DFT results

Mo$_2$RuB$_2$(110) surface [Pnnm] by DFT (r2SCAN) → surface energy 3.03 J/m²
AlI$_3$Cl$_6$(310) surface [C2/c] by r2SCAN+rVV10 → surface energy 0.14 J/m²
spinel CdCr2O4 [Fd-3m], (100) surface by DFT (r2SCAN) (remark: may be polar) → surface energy 1.59 J/m²
Cd2ZnS3 [Imm2], (010) surface by r2SCAN+rVV10 → surface energy 0.61 J/m²
CuGaSeS(102) surface [I2$_1$2$_1$2$_1$] by DFT (r2SCAN) → surface energy 0.52 J/m²
Sr2BiVO6 [Cmc21], (221) surface by DFT (r2SCAN) → surface energy 0.67 J/m²
BiGa$_2$Se$_4$(111) surface [P4/nnc] by DFT (r2SCAN) → surface energy 0.33 J/m²
Zr$_3$Ni$_3$Sb$_4$(110) surface [I-43d], spin-restricted by r2SCAN+rVV10 → surface energy 1.59 J/m²